{"compound": "TaNbCrFe", "space_group": "P4mm", "system": "(110) surface, 8.6 Å film", "method": "DFT (PBEsol)", "electron work function [eV]": 4.58}
{"compound": "In4AgRh5", "space_group": "P4/mmm", "method": "SG4", "remark": "doubtful: it includes the strain energy of another functional's geometry", "formation enthalpy [eV per atom]": -0.30}
{"compound": "Ni4Ru3CoSi4", "space_group": "Pm", "method": "r2SCAN meta-GGA", "formation enthalpy [eV per atom]": -0.48}
{"compound": "ZrTi3C2S2", "space_group": "P3m1", "method": "DFT (PBEsol)", "lattice parameter a [Å]": 3.226, "c-axis length [Å]": 11.39, "mass density [g/cc]": 5.225, "⟨dNN⟩ [Å]": 2.254, "shortest interatomic contact [Å]": 2.147}
{"compound": "Si4GeSn3", "space_group": "Cmm2", "system": "neutral Vac_Sn (next to 2 Si and 2 Sn), 32-atom supercell", "method": "r2SCAN+SOC", "electronic DOS in a window of about ±0.4 eV centered on the Fermi energy [states/eV per atom]": 0.204}
{"compound": "InPt3", "space_group": "C2/m", "system": "neutral H_i, In-rich limit, 32-atom supercell", "method": "r2SCAN+SOC", "ΔEf [eV]": 0.43}
{"compound": "PtCaP", "space_group": "P213", "method": "r2SCAN+SOC", "mean atomic volume [A^3/atom]": 20.1}
{"compound": "Mo4W3Ta2", "space_group": "P-3m1", "method": "HSE06 hybrid DFT", "remark": "doubtful", "electronic DOS in a window of about ±0.2 eV centered on the Fermi energy [states/eV per atom]": 0.292}